Simulation summary

| Compound | Space group | Case | Method | Remark | Formation energy [eV per atom] |
|---|---|---|---|---|---|
| FeHfSr2O6 | Fm-3m, no. 225 | - | AM05 | doubtful: it includes the strain energy of another functional's geometry | -2.63 |
| V4Ni4PbSi3 | P-43m | - | GGA-PBE | - | -0.15 |
| NbBiBa2O6 | Amm2, no. 38 | - | SevenNet-0+D3(BJ) (machine-learned potential) | - | -2.46 |
| LuTaO4 (lutetium orthotantalate) | P-4m2, no. 115 | - | GGA-PBE | - | -3.11 |
| MgZnAl4O8 | F-43m | - | PBE+D4 | doubtful: it includes the strain energy of another functional's geometry | -2.93 |
| WAlN2 | Pmm2 | - | RPBE | - | -0.36 |
| NbTaPdSe6 | - | atomically thin sheet | DFT-LDA | - | -0.67 |
| NbTaN2 | P4/mmm, no. 123 | - | revTPSS | - | -0.99 |
| In4S5Se | C2, no. 5 | - | GGA-PBEsol | doubtful: it includes the strain energy of another functional's geometry | -0.55 |
| WTaSe4 | P-6m2, no. 187 | - | GGA-PBEsol | doubtful: it includes the strain energy of another functional's geometry | -0.70 |
| α-hexaboron monoxide | - | - | GGA-PBE | doubtful: it includes the strain energy of another functional's geometry | -0.70 |
| Pt4NiCoRu2 | R-3m, no. 166 | - | GGA-PBE | doubtful: it includes the strain energy of another functional's geometry | 0.27 |